First-principles data

With r2SCAN+rVV10, we obtain for a freestanding (001)-oriented monoclinic HfO2 (P21/c) thin film with a thickness of 6 cation layers (HF coverage of 1 per 26 Å² on each side) (remark: not checked against measurements) a spacing between cation layers 1 and 2 (counted from the surface, mean of both faces) of 2.614 Å, a spacing between cation layers 2 and 3 (counted from the surface, mean of both faces) of 2.603 Å and a spacing between cation layers 3 and 4 (counted from the surface, mean of both faces) of 2.605 Å.